First-principles data

Al5As3S3 (Cm) by r2SCAN+rVV10 → bulk modulus B0 55 GPa
InVTi2 (Cmcm) by DFT (r2SCAN) → bulk modulus B0 106 GPa